Simulation summary

## ring-C5 adsorbed on Mo(321), ring-C5: a ring of bare carbon atoms
RPBE//rev-vdW-DF2 results
remark: the same calculation in rev-vdW-DF2 missed its lab check
E_form using CH4 gas and H2 gas as references: 8.88 eV

## Cl occupying the oxygen site in underdense a-InGaZnO4 (ρ = 4.75 g cm⁻³), at an O site originally bonded to Ga at 1.81 Å, In at 2.05 Å, In at 2.21 Å, Fermi level at the conduction band minimum, against ½Cl2 and ½O2
HSE06 (relaxed in HSE06) results
remark: a learned potential made the glass; not checked against measurements; one site in one model; may include the glass's own relaxation
E_form, charge state +1: 1.59 eV

## cyclo-CCH2CH2CHCHCH2CH2CH_ads at the Ru(0001) surface
r2SCAN+rVV10//rev-vdW-DF2 results
remark: the same calculation in rev-vdW-DF2 missed its lab check
E_form using CH4 gas and H2 gas as references: 6.61 eV